* Cs₂ThO₃ (cesium thorate) [C2/m]: r²SCAN+rVV10 formation energy -2.8 eV per atom
* HfGaAlGe [I4̄m2]: r2SCAN formation energy -0.4 eV per atom
* Ti₈N₉ [C2/m]: r2SCAN formation energy -1.9 eV per atom
* TlBeAlO₄ [Pnma]: r2SCAN formation energy -2.3 eV per atom